Calculated properties

- Si(110), with one H on each top Si atom, surface Si atom (bonded to H and 2 Si, and to O of the adsorbate; 1.3 Å above the adsorbate-free surface's top heavy atom) beside reacted H2O2 (split into 2 × OH (on Si)), coverage 0.80 per nm²: PBEsol ΔSCF on r²SCAN+rVV10 geometries (remark: other products may be lower) core-level Si 2p3/2 binding energy (from the vacuum level of the adsorbate-free surface, calibrated to one measured line) 105.28 eV, core-level Si 2p3/2 binding-energy shift (relative to the substrate's own line) 1.25 eV
- non-crystalline Si3N4 with 4.3 F and 4.3 NH terminations per nm², surface Si atom (bonded to 4 N, and to O of the adsorbate; 1.5 Å below the adsorbate-free surface's top heavy atom) beside reacted acetic acid (split into C2H3O2 (on Si) and H (on N)), at a coverage of 0.86/nm²: r²SCAN ΔSCF on r²SCAN+rVV10 geometries (remark: its lab check passed, but had no case like this; one small patch, and a learned potential made the glass; the surface is metastable, as it has a lower form; other products may be lower) core-level Si 2p3/2 binding energy (from the vacuum level of the adsorbate-free surface, calibrated to one measured line) 107.40 eV, core-level Si 2p3/2 binding-energy shift (relative to the substrate's own line) 0.39 eV, initial-state part of the Si 2p3/2 shift (relative to the substrate's own line) 0.33 eV, final-state (screening) part of the Si 2p3/2 shift (relative to the substrate's own line) 0.06 eV